{"formula": "tetragonal Cr1 Ir2 Zn1", "sg": "No. 123", "case": "neutral Cr vacancy, simulation box of 32 atoms", "xc": "r²SCAN", "mean outward shift of the defect site's first shell of neighbours [Å]": -0.032, "largest shift of a host atom [Å]": 0.074}
{"formula": "monoclinic ordered Sr0.5Ca0.5Ru2Ga5", "sg": "No. 12", "xc": "GGA-PBEsol", "volume [Å³ per atom]": 17.8}
{"formula": "ZnIrF6", "sg": "R-3", "case": "Sb substituting for Ir, 1 in 4", "xc": "GGA-PBEsol", "substitution energy [eV]": -3.99}
{"formula": "orthorhombic calcium thiosilicate", "sg": "No. 70", "case": "(001) slab, 11.2 Å slab", "xc": "N12", "ionization potential [eV]": 5.88}
{"formula": "rhombohedral Cu1 Ni2 Pd1 Sc4", "sg": "No. 166", "xc": "r²SCAN", "lattice constant a [Å]": 4.536, "lattice constant c [Å]": 22.24}
{"formula": "orthorhombic Se4 Ta1 W1", "sg": "No. 51", "case": "neutral Se vacancy (next to 2 Ta and 1 W), 24-atom cell, chemical potentials of the pure elements", "xc": "optB88-vdW", "remark": "doubtful: it includes the strain energy of another functional's geometry", "formation energy [eV]": 2.58}
{"formula": "tetragonal O4 Pt1 Sn1", "sg": "No. 109", "case": "(110) slab, 9.3 Å slab", "xc": "r2SCAN+rVV10", "ionization potential [eV]": 6.99}
{"formula": "tetragonal Cu2 In1 Sc2", "sg": "No. 127", "case": "(100) slab, 3.6 Å slab", "xc": "GGA-PBEsol", "density of states within about 0.2 eV of the Fermi level [states/eV per atom]": 1.142}
{"formula": "TlSe-type KInS2", "case": "neutral K vacancy, 32-atom cell, chemical potentials of the pure elements", "xc": "HSE", "remark": "doubtful: it includes the strain energy of another functional's geometry", "formation energy [eV]": 3.85}
{"formula": "BaYZn2Ge2", "case": "(11-20) film, about 8 Å thick (on the ordered crystal's own axes)", "xc": "BEEF-vdW", "density of states within about 0.2 eV of the Fermi level [states/eV per atom]": 0.690}
{"formula": "monoclinic Ag1 Pd1 S4", "sg": "No. 13", "case": "neutral Pd vacancy, simulation box of 24 atoms", "xc": "r2SCAN+SOC", "remark": "doubtful: the cell's symmetry or starting geometry may have kept it from a lower structure", "density of states within about 0.4 eV of the Fermi level [states/eV per atom]": 0.499}
{"formula": "ScNi4Au", "sg": "F-43m", "case": "Zn substituting for Ni, 6.25% Zn", "xc": "HSE", "density of states within about 0.4 eV of the Fermi level [states/eV per atom]": 0.478}